crystal	space group	theory	energy relative to the R-3m structure [meV/atom]
cubic ordered Mg0.75Zn0.25O	Pm-3m, #221	PBE+D4	-1.66